Computed values

Q: What does ωB97M-V/C-PCM//B3LYP-D4 with no outer waters and a literature proton hydration energy give for the aqueous half-reaction [VF(H2O)5]²⁺ + e⁻ ⇌ [VF(H2O)5]⁺ (remark: the same calculation in ωB97M-V/SMD missed its lab check)?
A: The E⁰ vs. standard hydrogen electrode is 0.38 V.

Task: estimate the LC-ωPBE-D3(BJ)/SMD//B3LYP-D4 with no outer waters and a literature proton hydration energy result for the aqueous half-reaction [CrF4(H2O)2]⁻ + e⁻ ⇌ [CrF4]²⁻ + 2 H2O (remark: the same calculation in ωB97M-V/SMD missed its lab check; the method's mean absolute error on like measurements is 0.44 V).
Answer: E⁰ vs. standard hydrogen electrode -1.03 V

Q: What does LC-ωPBE-D3(BJ)/SMD//B3LYP-D4 with no outer waters and a literature proton hydration energy give for the aqueous half-reaction [CrCl(H2O)5]²⁺ + e⁻ ⇌ [CrCl(H2O)4]⁺ + H2O (remark: the same calculation in ωB97M-V/SMD missed its lab check; the method's mean absolute error on like measurements is 0.44 V)?
A: The E⁰ vs. standard hydrogen electrode is 0.34 V.

Q: What does ωB97M-V/C-PCM//B3LYP-D4 with no outer waters and a literature proton hydration energy give for the aqueous half-reaction [MoO2Cl2(OH)(H2O)]⁻ + e⁻ ⇌ [MoO2Cl2(OH)]²⁻ + H2O (remark: the same calculation in ωB97M-V/SMD missed its lab check)?
A: The E⁰ vs. standard hydrogen electrode is -0.22 V.

Q: What does LC-ωPBE-D3(BJ)/SMD//B3LYP-D4 with no outer waters and a literature proton hydration energy give for the aqueous half-reaction [Cu(OH)4]⁻ + e⁻ ⇌ [Cu(OH)4]²⁻ (remark: the same calculation in ωB97M-V/SMD missed its lab check; the method's mean absolute error on like measurements is 0.44 V)?
A: The E⁰ vs. standard hydrogen electrode is 0.49 V.

Q: What does ωB97M-V/SMD//B3LYP-D4 with no outer waters give for the aqueous half-reaction [PtCl3(OH)3]²⁻ + 2 H⁺ + 2 e⁻ ⇌ [PtCl3(OH)]²⁻ + 2 H2O (remark: this method missed its lab check; the method's mean absolute error on like measurements is 0.49 V)?
A: The E⁰ vs. standard hydrogen electrode is 1.16 V.

Task: estimate the r²SCAN-D4/SMD//B3LYP-D4 with 12 explicit outer waters result for the aqueous half-reaction [MoO2F(OH)(H2O)2] + H⁺ + e⁻ ⇌ [MoOF(OH)2(H2O)2] (remark: the method's mean absolute error on like measurements is 0.30 V).
Answer: E⁰ vs. standard hydrogen electrode -0.11 V

Task: estimate the PBE0-D3(BJ)/SMD//B3LYP-D4 with 12 explicit outer waters result for the aqueous half-reaction [VO2(H2O)4]⁺ + e⁻ ⇌ [VO(OH)2(H2O)2] + H2O (remark: the method's mean absolute error on like measurements is 0.19 V).
Answer: E⁰ vs. standard hydrogen electrode 0.91 V

Task: estimate the r²SCAN-D4/SMD//B3LYP-D4 with no outer waters and a literature proton hydration energy result for the aqueous half-reaction [Cu(OH)(H2O)5]²⁺ + e⁻ ⇌ [Cu(OH)(H2O)5]⁺ (remark: the same calculation in ωB97M-V/SMD missed its lab check; the method's mean absolute error on like measurements is 0.26 V; a ligand is largely a radical, so the oxidation state is only formal).
Answer: E⁰ vs. standard hydrogen electrode 2.50 V

Q: What does ωB97M-V/C-PCM//B3LYP-D4 with no outer waters and a literature proton hydration energy give for the aqueous half-reaction [VOCl(OH)(H2O)3]⁺ + e⁻ ⇌ [VOCl(OH)(H2O)2] + H2O (remark: the same calculation in ωB97M-V/SMD missed its lab check)?
A: The E⁰ vs. standard hydrogen electrode is 1.78 V.

Task: estimate the DLPNO-CCSD(T)/CBS//B3LYP-D4 plus ωB97M-V/SMD solvation with no outer waters result for the aqueous half-reaction [Pt(OH)6]²⁻ + 2 H⁺ + 2 e⁻ ⇌ [Pt(OH)4]²⁻ + 2 H2O (remark: the same calculation in ωB97M-V/SMD missed its lab check; the method's mean absolute error on like measurements is 0.29 V).
Answer: E⁰ vs. standard hydrogen electrode 0.82 V

Q: What does LC-ωPBE-D3(BJ)/SMD//B3LYP-D4 with no outer waters give for the aqueous half-reaction [WO(OH)(H2O)4]²⁺ + H⁺ + e⁻ ⇌ [W(OH)2(H2O)4]²⁺ (remark: the same calculation in ωB97M-V/SMD missed its lab check; the method's mean absolute error on like measurements is 0.44 V)?
A: The E⁰ vs. standard hydrogen electrode is -0.33 V.

Task: estimate the LC-ωPBE-D3(BJ)/SMD//B3LYP-D4 with no outer waters result for the aqueous half-reaction [Sb(OH)5(H2O)] + 2 H⁺ + 2 e⁻ ⇌ [Sb(OH)3] + 3 H2O (remark: the same calculation in ωB97M-V/SMD missed its lab check; the method's mean absolute error on like measurements is 0.44 V).
Answer: E⁰ vs. standard hydrogen electrode 0.75 V

Q: What does PBE0-D3(BJ)/SMD//B3LYP-D4 with 12 explicit outer waters give for the aqueous half-reaction [RuO4] + e⁻ ⇌ [RuO4]⁻ (remark: the method's mean absolute error on like measurements is 0.19 V)?
A: The E⁰ vs. standard hydrogen electrode is 1.46 V.

Task: estimate the ωB97M-V/SMD//B3LYP-D4 with no outer waters and a literature proton hydration energy result for the [Fe(C$_{2}$O$_{4}$)(H$_{2}$O)$_{4}$]⁺(aq)/[Fe(C$_{2}$O$_{4}$)(H$_{2}$O)$_{4}$](aq) half-cell (ligand, in any protonation state: oxalate) (remark: this method missed its lab check; the method's mean absolute error on like measurements is 0.49 V).
Answer: E⁰ vs. standard hydrogen electrode 1.22 V

Task: estimate the ωB97M-V/C-PCM//B3LYP-D4 with no outer waters result for the aqueous half-reaction [CrO2F3(OH)]²⁻ + 3 H⁺ + 3 e⁻ ⇌ [CrF3(OH)2(H2O)]²⁻ (remark: the same calculation in ωB97M-V/SMD missed its lab check).
Answer: E⁰ vs. standard hydrogen electrode 1.75 V